First-principles data

When a free-standing 2D crystal of HfZr2S3Se3 in R3 (number of layers: 3) is calculated with r2SCAN+D3(BJ), the mean electron effective mass is 0.48 electron masses.